Computed values

formula & space group & case & method & remark & result \\
\hline
InGaZnO4 glass & - & reaction In-O + H2S → In-SH + H-O of one molecule with one In-O bond, averaged over 2 representative bonds & r2SCAN+rVV10 & barely checked against measurements; a learned potential made the glass; probably about 0.2 eV too low, to judge by coupled cluster on molecules; the search is unsure in glasses with a metal; many such bonds gave no path; the molecule may have easier ways to react; at some sites the attacked bond doesn't fully break & TS energy (relative to the isolated molecule and bare glass) 3.23 eV \\
unfunctionalized AlN(10-10) & - & ordered monolayer of the carboxylic acid C12H22O2 (R-COOH → RCOO* + H*, R = undec-10-enyl, H* on a surface anion), 2.59 × 10¹⁴ molecules/cm², 2 per cell & r2SCAN+rVV10 on rev-vdW-DF2 geometries & not checked against measurements & energy of reaction per attached molecule starting from the unfunctionalised substrate and the gas (negative if downhill) -5.58 eV \\
amorphous In-Ga-Zn oxide (In:Ga:Zn = 2:3:1) & - & O atom (bonded to 3 Ga; 3.26 Å from the defect) at an O vacancy (charge 0; the missing O was bonded to 2 In, 1 Ga and 1 Zn; nearest metals Zn at 1.4 Å, In at 1.8 Å, In at 2.3 Å, Ga at 2.7 Å and Ga at 3.8 Å) & LAK on r2SCAN geometries & such values missed their lab check; a learned potential made the glass & ¹⁷O quadrupolar coupling constant C_Q 5.26 MHz \\
a-InGaZnO (In:Ga:Zn = 4:1:1) & - & O atom (bonded to 4 In; 3.73 Å from the defect) at an O vacancy holding one H (charge +1; as H on metal; the missing O was bonded to 4 In; nearest metals In at 2.1 Å, In at 2.2 Å, In at 2.3 Å, In at 2.8 Å and In at 3.8 Å) & r2SCAN & such values missed their lab check; a learned potential made the glass & ¹⁷O quadrupolar coupling constant C_Q -1.35 MHz; electric-field-gradient (EFG) asymmetry η 0.52 \\
Si44O66 model of amorphous SiOₓ with x = 1.5 & - & reaction Si-O + NH3 → Si-NH2 + H-O of one molecule with one Si-O bond, in the final state of the reaction at Si in 4-fold O coordination, cleaving a typical 1.63 Å bond to O that linked 2 Si at an angle of 156° & r2SCAN+rVV10 & the glass is a bond-switching model & QTAIM charge of the attacked Si center 3.23 e; Bader charge of the leaving oxygen -1.50 e; Bader charge of the nitrogen from the molecule -1.65 e; partial charge (Bader) on the transferred H 0.65 e \\
gas-phase ligand exchange between AlH2F and SiH4 to form AlH3 and SiH3F & - & - & CCSD(T)//ωB97X-D3(BJ) & not checked against measurements & ΔrH(298 K) 65.8 kJ/mol \\
hydroxylated α-cristobalite SiO2(101) (single silanols, 4.9 OH/nm²) & - & band of the antisymmetric N-C stretch of CH3 bonded to N (mixed with the rock of CH3 bonded to N; the lower in wavenumber of 2 such; one mode per cell) at the reacting site after the step O-H* + HfCp(NMe2)3 → O-Hf(C5H5)(NMe2)2* + HNMe2, computational cell 1.6 nm² in area & PBEsol & the product may have lower forms & average bond length for the stretching mode 1.463 Å \\
gaseous RhF5 & - & name: rhodium pentafluoride & G0W0@ωB97X-D3(BJ)//ωB97X-D3(BJ) & not checked against measurements & binding energy of occupied level 13, counted from the highest, with levels of like energy grouped 18.4 eV; binding energy of occupied level 14, counted from the highest, with levels of like energy grouped 18.8 eV; binding energy of occupied level 15, counted from the highest, with levels of like energy grouped 19.0 eV; binding energy of occupied level 16, counted from the highest, with levels of like energy grouped 19.5 eV; binding energy of occupied level 17, counted from the highest, with levels of like energy grouped 19.6 eV; binding energy of occupied level 18, counted from the highest, with levels of like energy grouped 20.0 eV \\
reactant complex of the gas-phase abstraction Rh(EtCp)(CO)2 + Cl → Rh(cyclo[C(CH2CH2)CHCHCHCH])(CO)2 + HCl & - & 2S+1 = 2 & r2SCAN-D4//ωB97X-D3(BJ) & not checked against measurements & H(298 K) − ΣH(free reactants, 298 K) -153.5 kJ/mol \\
beta-Ga2O3 & C2/m, monoclinic & zirconium-zinc pair (Zr_{Ga}–Zn_{Ga}), lowest formation energy configuration for each q & DD-r2SCAN & its two charges lie on unlike sites or axes; not checked against measurements & transition level ε(+1/0) measured from the VBM 1.30 eV; pressure coefficient of the (+1/0) transition level relative to the valence band maximum -1 meV/GPa; pressure coefficient of EC − ε(+1/0) 45 meV/GPa \\
Ru & P63/mmc & Al-P pair (Al on Ru's site and P on Ru's site), 96-site supercell, 5.00 Å apart, on lattice sites 5.06 Å apart, sharing 1 host neighbour & r2SCAN & - & minimum P-Ru distance 2.55 Å; off-center displacement of P 0.05 Å \\
antipolar Pbca-HfO2 with 6.25% of the host cations replaced by scandium and 1.56% of the oxygen sites left vacant to compensate & - & on a (001) polar-phase template at -2% epitaxial strain, in its own energetically favored orientation, one Hf30Sc2O63 quasirandom configuration & HSE06 on r2SCAN+rVV10 geometries & not checked against measurements & offset of the highest occupied level from that of the polar Pca2_1 film, aligned at the anions -0.19 eV; CBM position referenced to the CBM of the polar Pca21 film, using anion alignment -0.04 eV \\
free-standing HfO2 slab (parent phase: antipolar orthorhombic Pbca, orientation: (010), cation layers: 6) & - & indexing cell 10.0 Å × 5.2 Å × 5.0 Å, H2O uptake of 2 per 50 Å² per side & r2SCAN+rVV10 & not checked against measurements; the bare film is only metastable; sensitive to the arrangement of H & IE shift vs. bare film (from bulk Ev, avg. of both faces) -2.08 eV \\
a-InZnO (In:Zn = 1:5) & - & Zn atom (bonded to 4 O; to 5 O without the defect; 2.52 Å from the defect) at interstitial H (charge -1; as a hydroxyl; nearest metals Zn at 2.0 Å, Zn at 2.3 Å, Zn at 2.5 Å, Zn at 2.5 Å and Zn at 2.8 Å) & HSE06 on r2SCAN geometries & such values missed their lab check; a learned potential made the glass; it may ionize in a larger cell; metals trap two of the electrons, and in HSE06 such forms are almost never as stable as charge +1 & C_Q(⁶⁷Zn) 23.4 MHz \\
an N vacancy with added O near the interface of Al2O3 on GaN(0001) & - & 0.9 Å into the GaN from interface 2, the N face, (000-1), of GaN against Al2O3 & TASK & one site in one model; shallow levels aren't counted & equilibrium defect charge state across the full band gap of GaN 1 e \\
BN & F-43m, cubic & vacancy-tin pair (V_{B}–Sn_{B}), in the lowest-energy configuration along its migration path & PBEsol & not checked against measurements & lowest principal elastic dipole moment at charge -2 and EF = Ev (positive sign: defect expands the lattice) 18.0 eV; middle eigenvalue of the elastic dipole tensor, charge state -2, EF at the valence band maximum (positive for lattice expansion) 45.4 eV; largest principal value of the elastic dipole tensor in charge state -2 with the Fermi level at the VBM (positive for lattice expansion) 56.1 eV \\